Simulation summary

InGaZnO4 with an amorphous structure, H atom (of a hydroxyl; nearest O at 0.971 and 2.39 Å; its O has Zn at 2.05 Å (which has 4 O), Zn at 2.09 Å (5 O), In at 2.28 Å (6 O)) at interstitial H (charge +1; as a hydroxyl; nearest metals Zn at 2.3 Å, Zn at 2.3 Å, Zn at 2.5 Å, In at 2.6 Å and Ga at 2.9 Å)
functional: r²SCAN
remark: such values missed their lab check, which had only other elements; a learned potential made the glass
quadrupole coupling C_Q of ²H: 0.287 MHz
field-gradient asymmetry η: 0.02